Crystal; Symmetry; Method; Calculated band gap [eV]
cubic Ca₃PbF₈; #221; DFT-HSE06; 6.47